DFT results

SnPt2Se6 [P-31m, no. 162] by HSE06+D3(BJ) -> calculated band gap 1.13 eV
Hf4RhPd [Cmmm], (010) surface, 10.5 Å film by hybrid DFT (HSE06) -> calculated band gap 0.00 eV
Mo2STe3 [C2/m, no. 12], 2D form, layer number N = 1 by GW (G0W0@PBEsol) -> calculated band gap 1.78 eV
Sc4Ru3Si [P4/mmm, no. 123] by hybrid DFT (HSE06) -> calculated band gap 0.00 eV
hafnium dioxide(0 1 0) [Pbcn, no. 60], 11.4 Å slab by HSEsol+SOC -> calculated band gap 5.65 eV; vs experimental value: bulk HfO2 (phase not stated): band gap = 5.5 eV (bulk)
K2SnBr4 [C2/m], (100) surface, 6.2 Å film by HSEsol -> calculated band gap 3.47 eV
dibarium silicide(0 0 1) [Pnma, no. 62], 10.0 Å slab by r²SCAN+D3(BJ) -> calculated band gap 0.27 eV
SrLaCuTe3 [P2_1/m, no. 11] by r²SCAN+D3(BJ)-ATM -> calculated band gap 0.65 eV
In2AlNAs2 [P3m1, no. 156] by hybrid DFT (HSE06) -> calculated band gap 0.00 eV
Ba2Sn3O8 [C2/m] by DFT-PBEsol -> calculated band gap 2.20 eV
CaIr2GaSi, (100) film, about 8 Å thick (on the ordered crystal's own axes), with Sr for the outermost Ca by DFT (r2SCAN) -> calculated band gap 0.00 eV
V4W5(0 1 0) [C2/m, no. 12], 4.3 Å slab by HSE03 -> calculated band gap 0.00 eV
BaZn2AsSb [P4/nmm, no. 129] by mBEEF -> calculated band gap 0.00 eV
BaAgVTe3 [P2_1/m, no. 11] by MS1 -> calculated band gap 0.00 eV
strontium nitride hydride [R-3m, no. 166] by hybrid DFT (HSE06) -> calculated band gap 2.76 eV
Ta6W5Co [Immm, no. 71] by mTASK -> calculated band gap 0.00 eV